* CoSi2 in Fm-3m, cubic, F interstitial migration, exposed to HF and H2 at 1 bar each, extrapolated from infinite dilution, ignoring compound formation: PBEsol + harmonic transition-state theory on rescaled r2SCAN geometries and vibrations (remark: not checked against measurements; reaching this path from the most stable site may cost more) log₁₀[Φ/(atoms m⁻¹ s⁻¹)] at 100 °C -30.3, log₁₀[Φ/(atoms m⁻¹ s⁻¹)] at 400 °C -8.7, log₁₀[Φ/(atoms m⁻¹ s⁻¹)] at 800 °C 1.5
* NbSi2 in P6222, H migration by the interstitial mechanism, no tunneling, in the fastest direction, along [001], under 1 bar of H2, as if the solution stayed dilute and no compound formed: PBEsol + harmonic transition-state theory on rescaled r2SCAN geometries and vibrations (remark: not checked against measurements) log₁₀[Φ/(atoms m⁻¹ s⁻¹)] at 100 °C 4.3, log₁₀[Φ/(atoms m⁻¹ s⁻¹)] at 400 °C 11.0, log₁₀[Φ/(atoms m⁻¹ s⁻¹)] at 800 °C 14.2
* VSi2 in P6222, C migration by the interstitial mechanism, in the fastest direction, within the (001) plane, under 1 bar each of CH4 and H2, as if the solution stayed dilute and no compound formed: PBEsol + harmonic transition-state theory on rescaled r2SCAN geometries and vibrations (remark: not checked against measurements; reaching this path from the most stable site may cost more) log₁₀[Φ/(atoms m⁻¹ s⁻¹)] at 100 °C -36.5, log₁₀[Φ/(atoms m⁻¹ s⁻¹)] at 400 °C -8.0, log₁₀[Φ/(atoms m⁻¹ s⁻¹)] at 800 °C 5.5
* Ta5N6 in P63/mcm, O migration by the interstitial mechanism, in the fastest direction, along [001], under 1 bar each of H2O and H2, as if the solution stayed dilute and no compound formed: RPBE + harmonic transition-state theory on rescaled r2SCAN geometries and vibrations (remark: not checked against measurements; the real crystal is probably full of vacancies, unlike this ideal one; a lower path may have been missed) log₁₀[Φ/(atoms m⁻¹ s⁻¹)] at 100 °C -47.7, log₁₀[Φ/(atoms m⁻¹ s⁻¹)] at 400 °C -17.4, log₁₀[Φ/(atoms m⁻¹ s⁻¹)] at 800 °C -3.1
* Al in Fm-3m, He migration by the interstitial mechanism, under 1 bar of He, as if the solution stayed dilute and no compound formed: PBEsol + harmonic transition-state theory on rescaled r2SCAN geometries and vibrations (remark: not checked against measurements; rough, as the barrier is comparable to kT) log₁₀[Φ/(atoms m⁻¹ s⁻¹)] at 100 °C -31.4, log₁₀[Φ/(atoms m⁻¹ s⁻¹)] at 400 °C -9.9, log₁₀[Φ/(atoms m⁻¹ s⁻¹)] at 800 °C 0.1
* RhSi in Pnma, orthorhombic, Cl interstitial migration, in its stable configuration Cl displaces Si and occupies its site, along [010], where diffusion is fastest, Cl2 pressure of 1 bar, dilute limit assumed, compound formation neglected: PBEsol + harmonic transition-state theory on rescaled r2SCAN geometries and vibrations (remark: not checked against measurements; the small cell strains the saddle, raising its energy; one hop wasn't confirmed by a DFT saddle, so a barrier may be higher) log₁₀[Φ/(atoms m⁻¹ s⁻¹)] at 100 °C -63.3, log₁₀[Φ/(atoms m⁻¹ s⁻¹)] at 400 °C -27.2, log₁₀[Φ/(atoms m⁻¹ s⁻¹)] at 800 °C -10.4
* V2AlC in P63/mmc, hexagonal, Cl interstitial migration, along the fastest axis, parallel to the (001) plane, HCl and H2 partial pressures of 1 bar each, dilute-solution approximation, compound formation neglected: PBEsol + harmonic transition-state theory on rescaled r2SCAN geometries and vibrations (remark: not checked against measurements; one saddle of the network is mostly a move of host atoms, with an assumed prefactor) log₁₀[Φ/(atoms m⁻¹ s⁻¹)] at 100 °C -58.3, log₁₀[Φ/(atoms m⁻¹ s⁻¹)] at 400 °C -24.8, log₁₀[Φ/(atoms m⁻¹ s⁻¹)] at 800 °C -9.2
* Ti2AlN in P63/mmc, hexagonal, B interstitial migration, along the fastest axis, parallel to the (001) plane, B2H6 and H2 partial pressures of 1 bar each, dilute-solution approximation, compound formation neglected: PBEsol + harmonic transition-state theory on rescaled r2SCAN geometries and vibrations (remark: not checked against measurements; beyond the dilute limit, so only a formal value) log₁₀[Φ/(atoms m⁻¹ s⁻¹)] at 400 °C 12.8, log₁₀[Φ/(atoms m⁻¹ s⁻¹)] at 800 °C 18.3
* TaN in P-6m2, hexagonal, Cl interstitial migration, in its stable configuration Cl displaces N and occupies its site, along [001], where diffusion is fastest, Cl2 pressure of 1 bar, dilute limit assumed, compound formation neglected: RPBE + harmonic transition-state theory on rescaled r2SCAN geometries and vibrations (remark: not checked against measurements; the small cell strains the interstitial, raising its energy; the small cell strains the saddle, raising its energy; a lower path may have been missed; reaching this path from the most stable site may cost more) log₁₀[Φ/(atoms m⁻¹ s⁻¹)] at 100 °C -155.2, log₁₀[Φ/(atoms m⁻¹ s⁻¹)] at 400 °C -78.3, log₁₀[Φ/(atoms m⁻¹ s⁻¹)] at 800 °C -42.6
* IrO2 in P42/mnm, tetragonal, P interstitial migration, ∥ [001] (fastest axis), P_PH3 = P_H2 = 1 bar, dilute behavior assumed, formation of compound phases excluded: r2SCAN + harmonic transition-state theory (remark: not checked against measurements; one saddle of the network is mostly a move of host atoms, with an assumed prefactor; reaching this path from the most stable site may cost more) log₁₀[Φ/(atoms m⁻¹ s⁻¹)] at 100 °C -32.3, log₁₀[Φ/(atoms m⁻¹ s⁻¹)] at 400 °C -7.8, log₁₀[Φ/(atoms m⁻¹ s⁻¹)] at 800 °C 3.7
* ScAl in Pm-3m, cubic, B interstitial migration, exposed to B2H6 and H2 at 1 bar each, extrapolated from infinite dilution, ignoring compound formation: PBEsol + harmonic transition-state theory on rescaled r2SCAN geometries and vibrations (remark: not checked against measurements; the whole cell distorts at a saddle, so it may depend much on the cell's size) log₁₀[Φ/(atoms m⁻¹ s⁻¹)] at 100 °C 5.8, log₁₀[Φ/(atoms m⁻¹ s⁻¹)] at 400 °C 15.5
* Mo2C in Pbcn, orthorhombic, N interstitial migration, in its stable configuration N displaces C and occupies its site, along [001], where diffusion is fastest, N2 pressure of 1 bar, dilute limit assumed, compound formation neglected: r2SCAN + harmonic transition-state theory (remark: not checked against measurements; the lowest interstitial has a host atom off its site, which may take a high barrier to reach; in the undisturbed crystal it would dissolve less, bind to vacancies more strongly and perhaps move faster; one saddle of the network is mostly a move of host atoms, with an assumed prefactor; reaching this path from the most stable site may cost more) log₁₀[Φ/(atoms m⁻¹ s⁻¹)] at 100 °C -11.1, log₁₀[Φ/(atoms m⁻¹ s⁻¹)] at 400 °C 1.8, log₁₀[Φ/(atoms m⁻¹ s⁻¹)] at 800 °C 7.9